First-principles data

Q: What does r²SCAN+rVV10 on rescaled PBEsol geometries give for step B, running along a close-packed row and exposing a triangular microfacet, on the titanium-terminated (111) surface of TiN (titanium nitride) (Fm$\bar{3}$m) (step one layer high on the unreconstructed (553) vicinal surface (terrace width 11.2 Å), edge termination lowest in PBEsol energy at midway μ, least-coordinated atom Ti, 3-fold, N-rich by 0.67 atoms per period relative to bulk and terrace stoichiometry) (remark: run without spin, though a magnetic state lies lower; such dipoles came out smaller than the few measured ones)?
A: The step dipole per period along the edge (positive values lower the work function) is 0.439 D.

Q: What does r²SCAN+rVV10 on rescaled PBEsol geometries give for the step along [-12-10] on the (10-10) surface of Co (P63/mmc) (unreconstructed, terrace ending in a close pair of planes, one layer high, from the vicinal (30-31) surface with terraces 11.9 Å wide, lowest-energy edge termination in PBEsol, whose least coordinated atom is Co with 8 neighbours) (remark: such dipoles came out smaller than the few measured ones)?
A: The step dipole per period along the edge (positive values lower the work function) is -0.016 D.